We ran DD-PBE0 on HSE06 geometries on the Ge-O pair (Ge_{Si}–O_{i}) in alpha-quartz SiO2 (charge +1, spin 1/2, about C1 symmetry, nucleus: O with 1 O at 1.31 Å and 1 Ge at 1.93 Å, part of the defect and with the most spin) (remark: the sign means little, as η is near 1) and found that its ¹⁷O quadrupolar coupling constant C_Q is -13.6 MHz.

We ran DD-PBE0 on HSE06 geometries on interstitial Fe in monoclinic HfO2 [P21/c] (charge +2, spin 2, about Ci symmetry, nucleus: O with 4 Hf at 2.17 to 2.28 Å, 2.57 Å from the atom with the most spin, mean of 2 alike) (remark: the sign means little, as η is near 1) and found that its ¹⁷O quadrupolar coupling constant C_Q is 1.41 MHz.